formula; space group; case; functional; remark; result
film of Hf0.5Zr0.5O2 on SiO2-covered Si(001); -; model's 10 Si atoms bonded to two O and two Si in the Si in a stack; PBEsol on HSE06 geometries; "atoms' shifts narrowly missed their lab check; one small model of the interface; the frozen core made Si's shifts 12% too large in test molecules"; "mean initial-state Si 2p binding-energy shift (relative to the mean line inside the Si) 0.92 eV; lowest initial-state Si 2p binding-energy shift (relative to the mean line inside the Si) 0.68 eV; highest initial-state Si 2p binding-energy shift (relative to the mean line inside the Si) 1.19 eV"
gas-phase dissociative ionization e⁻ + TeMe(NCO) → Te(NCO) + CH3⁺ + 2 e⁻; -; -; CCSD(T)//ωB97X-D3(BJ); not checked against measurements; thermochemical threshold energy at 0 K 12.04 eV
amorphous HfO2 with 6.7 OH per nm²; -; methoxo(methyl)bis(methylcyclopentadienyl)hafnium adsorbed, 1.19 nm² cell; HSE06-D3(BJ)//r2SCAN+rVV10; "not checked against measurements; one patch of a glass that a learned potential made"; molecular adsorption energy (negative if bound) -1.86 eV
vacant O site near the boundary between non-crystalline HfO2 and non-crystalline InGa3Zn2O8; -; 2.6 Å into the amorphous InGa3Zn2O8 from interface 2, at a site bonded to 1 Ga + 1 In + 1 Zn; r2SCAN; "one site in one model; a metastable level in HSE06; the glass itself may hold the carrier; the same calculation in HSE06 missed its lab check"; transition level above valence band of amorphous InGa3Zn2O8 (+1/0) 1.50 eV
diamond cubic Si; Fd-3m, No. 227; As(i), charge 0, spin 1/2, about Cs symmetry, nucleus: Si with 4 Si at 2.31 to 2.36 Å, 3.77 Å from the atom with the most spin, mean of 2 alike; HSE06; -; "net spin on the atom (in its Voronoi cell) 0.019 electrons; net s spin on the atom (in its PAW sphere) 0.004 electrons; net p spin on the atom (in its PAW sphere) 0.006 electrons"
IrAl; Pm-3m, No. 221; magnesium on an iridium site at an antiphase domain boundary lying on (110), with a shift of 1/2[1-11], after sliding sideways from the ideal structure; r2SCAN; not checked against measurements; segregation energy (on the site nearest the fault plane, negative if bound) -0.798 eV
Ta solute at the Σ5(310)[001] STGB in bcc Mo; -; one solute atom per 0.78 nm²; PBEsol; only its sign in r2SCAN was checked against measurements; Rice-Wang change in the work of separation per solute atom (negative if embrittling) (solute left where the cleavage finds it) 0.08 eV
hafnium vacancy in free-standing single-layer 1T-HfS2; -; -; dielectric-dependent range-separated hybrid r2SCAN; "the same atoms are lower as another defect; one charge is never the lowest in HSE06 (negative U); such values missed their lab check"; "transition level above valence band (+2/+1) 0.85 eV; transition level below conduction band (+2/+1) 2.21 eV; transition level relative to the vacuum level (+2/+1) -6.65 eV"